Calculated properties

Q: What does r2SCAN+rVV10 give for rhombohedral FeAsO3 (R-3)?
A: The magnetization M is 0.00 μB per atom.

Q: What does r2SCAN+U give for CoMnF4 (P2/m)?
A: The magnetization M is 0.67 μB per atom.

Task: estimate the GGA-PBE result for cubic Li4Al3F13 (P-43m).
Answer: magnetization M 0.00 μB per atom

Q: What does r²SCAN give for MnNiBeGa (F-43m)?
A: The magnetization M is 1.01 μB per atom.